Computed values

Q: What does r²SCAN+rVV10 give for the reaction Si-O-H* + Sn(NMe2)4 → Si-O-Sn(NMe2)3* + HNMe2 (next cycle's ligand exchange; following O-H* + SiCl4 → O-SiCl3* + HCl and then O-SiCl3* + H2O → O-SiCl2(OH)* + HCl and then O-SiCl2(OH)* + H2O → O-SiCl(OH)2* + HCl and then O-SiCl(OH)2* + H2O → O-Si(OH)3* + HCl; the grafted Si is bonded to one O of the surface) on SiO2(101) (α-cristobalite, 4.9 single silanols/nm²) (1.63 nm² surface cell) (remark: this method missed its lab check on barriers)?
A: The activation barrier (from the adsorbed state) is 0.27 eV, the transition-state energy (relative to the separated reactants) is -1.24 eV, the reverse barrier (from the adsorbed products) is 0.87 eV and the overall barrier (largest rise from any state to a later one, desorption included) is 0.89 eV.

Q: What does r²SCAN+rVV10 give for the etch step (*N)2(*NH)SiF + HF(g) → (*N)2SiF2···*NH2 (HF adding across the Si-N back bond (to *NH)) on β-Si3N4(0001) with surface densities of 6.0 NH2/nm² and 6.0 NH/nm² (surface unit cell of 1.50 nm²) (remark: this method missed its lab check on barriers)?
A: The activation barrier (from the adsorbed state) is 1.38 eV, the transition-state energy (relative to the separated reactants) is 0.56 eV and the reverse barrier is 0.45 eV.

Task: estimate the rev-vdW-DF2//r²SCAN+rVV10 result for the reaction (O)2InMe* + H2O → (O)2In(OH)* + CH4 (co-reactant's ligand exchange; following O-H* + InMe3 → O-InMe2* + CH4 and then O-H* + O-InMe2* → (O)2InMe* + CH4; the grafted In is bonded to three O of the surface) on hydroxylated cubic bixbyite In2O3(111) with 3.4 bridging OH groups per nm² (surface cell area 1.78 nm²) (remark: r2SCAN+rVV10 missed its lab check on barriers; the barrier may be largely the molecule's release from another site).
Answer: activation barrier (from the adsorbed state) 1.77 eV, transition-state energy (relative to the separated reactants) 1.01 eV and reverse barrier (from the adsorbed products) 1.34 eV

Q: What does r²SCAN+rVV10 give for the reaction NH2* → NH* + H* (decomposition of an adsorbed fragment; the group's H moves to a surface N atom that is three or more bonds from its site, and its N atom bonds to a surface In atom that is two bonds from its site) at two bonded surface atoms (In-NH2 and N-H) on InN (10-10) surface, otherwise clean (surface cell area 1.61 nm²) (remark: this method missed its lab check on barriers; the surface rearranged as it relaxed)?
A: The activation barrier is 1.39 eV and the reverse barrier is 1.21 eV.

Q: What does RPBE//r²SCAN+rVV10 give for the etch step (*Ge)(*Si)Si(OH)2 + H2O(g) + H2O(g) → (*Ge)Si(OH)3 + *SiH + H2O(g) (H2O breaking the Si-Si back bond, with a second H2O as the proton's relay; once the site has reacted with 1 H2O) on dimerized Si0.5Ge0.5(100)-(2×1) with all dimer atoms singly capped by hydrogen (Si site (starting bonds O 1.64, O 1.65, Si 2.36, Ge 2.41 Å) whose 2.36 Å bond is broken, cell area 1.22 nm²) (remark: r2SCAN+rVV10 missed its lab check on barriers; a lower path may exist; one random arrangement of the alloy; other bonds change too; the relay never takes the proton)?
A: The activation barrier (from the adsorbed state) is 1.52 eV, the transition-state energy (relative to the separated reactants) is 1.09 eV, the reverse barrier (from the adsorbed products) is 2.58 eV and the overall barrier (largest rise from any state to a later one, desorption included) is 1.57 eV.

Task: estimate the r²SCAN+rVV10 result for the reaction Si2H6(g) + H* → Si2H5* + H2(g) (exchange with a surface group; the molecule's Si atom gives one of its own H atoms to the leaving group, and takes the surface's) at a surface Ge atom on hydrogen-covered germanium (001) 2×1 surface (surface cell area 2.56 nm²) (remark: not checked against measurements).
Answer: activation barrier (from the adsorbed state) 2.19 eV, transition-state energy (relative to the separated reactants) 1.82 eV, reverse barrier (from the adsorbed products) 2.33 eV and overall barrier (largest rise from any state to a later one, desorption included) 2.19 eV

Task: estimate the r²SCAN+rVV10 result for the etch step *AsH + HF(g) → F (on 1 In) + *AsH-H (HF splitting its H-F bond; once the site has reacted with 1 HF) on unpassivated InAs(110) surface (1.57 nm² supercell) (remark: not checked against measurements; a higher saddle may lie on the way; the saddle covers only a later part of the step).
Answer: activation barrier (from the adsorbed state) 1.17 eV and transition-state energy (relative to the separated reactants) -0.03 eV

Task: estimate the ωB97M-V//r²SCAN+rVV10 result for the reaction SiH4(g) + H* → SiH3* + H2(g) (exchange with a surface group; the molecule's Si atom gives one of its own H atoms to the leaving group, and takes the surface's) at a surface Si atom on hydrogen-covered 4H-SiC(0001) (surface cell area 0.98 nm²) (remark: not checked against measurements).
Answer: activation barrier (from the adsorbed state) 2.51 eV, transition-state energy (relative to the separated reactants) 2.34 eV and overall barrier (largest rise from any state to a later one, desorption included) 2.51 eV

Task: estimate the HSE06-D3(BJ)//r²SCAN+rVV10 result for the etch step *HfBr + HBr(g) → *HfBr-Br + H (on 1 O), where Br is shared with Hf (HBr splitting its H-Br bond; once the site has reacted with 1 HBr) on bare (-111) surface of monoclinic HfO2 (surface unit cell of 1.31 nm²) (remark: not checked against measurements; the saddle may be that of another motion).
Answer: activation barrier (from an intermediate) 0.37 eV and transition-state energy (relative to the separated reactants) -0.46 eV

Task: estimate the PBE0-D3(BJ) on r²SCAN+rVV10 geometries result for the reaction Si-O + HCl → Si-Cl + H-O of one molecule with one Si-O bond in a-Hf2Si2O5N2 (scissile bond of 1.61 Å chosen to give a low-energy transition structure, attacked Si center bearing 3 O and 1 N, departing O 2-fold coordinated by Si with a bond angle of 176°) (remark: barely checked against measurements; a learned potential made the glass; probably about 0.2 eV too low, to judge by coupled cluster on molecules; the search is unsure in glasses with a metal; includes the molecule's move from another atom, where it may react more easily; the attacked bond doesn't fully break; a higher saddle may lie on the way).
Answer: activation barrier (from the molecule's lowest state beside the bond) 0.78 eV

Task: estimate the RPBE//r²SCAN+rVV10 result for the etch step (*Sb)2(*SbH)GaBr → the surface without it + GaBr(g) (GaBr leaving; once the site has reacted with 1 HBr) on bare (110) facet of GaSb (surface unit cell of 1.58 nm²) (remark: not checked against measurements; it's only for a move to another site; the saddle may be that of another motion).
Answer: activation barrier 1.44 eV, reverse barrier (from the adsorbed products) 0.93 eV and overall barrier (largest rise from any state to a later one, desorption included) 1.44 eV

Q: What does HSE06-D3(BJ)//r²SCAN+rVV10 give for the etch step (*Si)2(*SiI)SiI + HF(g) → (*Si)2(*SiI)SiF + HI(g) (HF replacing I) on Si(100)-(2×1):I with one I per dimer atom (1.18 nm² supercell) (remark: r2SCAN+rVV10 missed its lab check on barriers; includes the strain of a crowded layer)?
A: The activation barrier (from the adsorbed state) is 1.41 eV, the transition-state energy (relative to the separated reactants) is 1.20 eV and the reverse barrier (from the adsorbed products) is 1.57 eV.